{"compound": "W2Se3Te", "system": "sheet, -1% biaxial strain in its plane", "method": "LDA+SOC", "remark": "doubtful", "ionization potential [eV]": 5.2}
{"compound": "BiSb3Se4Te2", "system": "sheet, +1.6% biaxial strain in its plane", "method": "HSE06@PBE", "ionization potential [eV]": 5.9}
{"compound": "Bi₂Se₃", "system": "freestanding sheet", "method": "r2SCAN", "ionization potential [eV]": 5.8}
{"compound": "SnHfS₄", "system": "freestanding sheet", "method": "PBE", "ionization potential [eV]": 6.6}
{"compound": "GeSb₂Se₂Te₂", "system": "freestanding sheet, -1.5% biaxial strain in its plane", "method": "HSE06@PBE", "remark": "doubtful", "ionization potential [eV]": 5.8}
{"compound": "GaInSe₂", "system": "freestanding sheet, +3.2% uniaxial strain along a shortest lattice vector", "method": "HSE03", "remark": "doubtful", "ionization potential [eV]": 6.2}
{"compound": "Pt₂TiS₂Se₄", "system": "freestanding sheet, +2% uniaxial strain along a shortest lattice vector", "method": "PBEsol", "remark": "doubtful", "ionization potential [eV]": 5.6}
{"compound": "GaInSSe", "system": "freestanding sheet", "method": "BLYP", "remark": "doubtful", "ionization potential [eV]": 5.8}
{"compound": "Ga₂AlIn₃Se₆", "system": "freestanding sheet, +1.2% biaxial strain in its plane", "method": "PW91", "remark": "doubtful", "ionization potential [eV]": 5.9}
{"compound": "ZrHfSe₃Te", "system": "freestanding sheet, -0.5% biaxial strain in its plane", "method": "r2SCAN", "ionization potential [eV]": 5.0}
{"compound": "PbAsSe", "system": "freestanding sheet", "method": "revPBE", "ionization potential [eV]": 5.6}
{"compound": "Sb4Se3Te3", "system": "sheet, +0.75% uniaxial strain along a shortest lattice vector", "method": "PBEsol", "ionization potential [eV]": 5.3}
{"compound": "PdSeO₃", "system": "freestanding sheet, +3% biaxial strain in its plane", "method": "LDA", "ionization potential [eV]": 5.8}
{"compound": "SnO", "system": "freestanding sheet", "method": "LDA", "ionization potential [eV]": 5.8}
{"compound": "Sc₂PCl₂I", "system": "freestanding sheet, +1.5% biaxial strain in its plane", "method": "PBEsol", "ionization potential [eV]": 4.8}
{"compound": "WMoO6", "system": "sheet, +0.5% uniaxial strain along a shortest lattice vector", "method": "PBE", "remark": "doubtful", "ionization potential [eV]": 8.1}